Calculated properties

the gas-phase dissociation SnF(hmds)⁻ → Sn(hmds)⁻ + F, hmds: bis(trimethylsilyl)amido by ωB97M-V//ωB97X-D3(BJ) (remark: not checked against measurements) => dissociation energy at 0 K 5.26 eV
gas-phase dissociation Sb(OH)(OiPr)2⁺ → Sb(OiPr)2⁺ + OH by ωB97M-V//ωB97X-D3(BJ) (remark: not checked against measurements) => dissociation energy at 0 K 1.62 eV
gas-phase dissociation Mn(EtCp)(OH)⁻ → Mn(OH)⁻ + EtCp by ωB97M-V//ωB97X-D3(BJ) (remark: not checked against measurements; spin-contaminated) => dissociation energy at 0 K 2.57 eV
gas-phase dissociation Cu(nacnac)(NH3)⁻ (in loosely held pieces) → Cu(NH3)⁻ (as loosely held pieces) + nacnac, nacnac: N,N'-dimethyl-2,4-pentanediiminato by ωB97M-V//ωB97X-D3(BJ) (remark: not checked against measurements; the ion is at best metastable; a dipole-bound anion wouldn't show in this basis) => dissociation energy at 0 K 2.27 eV
the gas-phase dissociation La(OH)(OEt)2⁻ → La(OEt)2⁻ + OH by ωB97M-V//ωB97X-D3(BJ) (remark: not checked against measurements) => dissociation energy at 0 K 4.89 eV
the gas-phase dissociation Pt(OH)(dmap)⁻ → Pt(OH)⁻ + dmap, dmap: 1-dimethylamino-2-propoxo by ωB97M-V//ωB97X-D3(BJ) (remark: not checked against measurements) => dissociation energy at 0 K 3.46 eV
removal of a neutral CO fragment from Co(CF₃)(CO)₃⁺ in vacuum to leave Co(CF₃)(CO)₂⁺ by ωB97M-V//ωB97X-D3(BJ) (remark: not checked against measurements; far from the other functionals) => dissociation energy at 0 K 1.13 eV
the gas-phase dissociation IrCp(vtms)(CO)⁻ → Ir(vtms)(CO)⁻ + Cp, vtms: vinyltrimethylsilane by ωB97M-V//ωB97X-D3(BJ) (remark: not checked against measurements; the ion is at best metastable; a dipole-bound anion wouldn't show in this basis) => dissociation energy at 0 K 2.29 eV
gas-phase dissociation Mg(NEtMe)2⁻ → Mg(NEtMe)⁻ + NEtMe by ωB97M-V//ωB97X-D3(BJ) (remark: not checked against measurements) => dissociation energy at 0 K 2.04 eV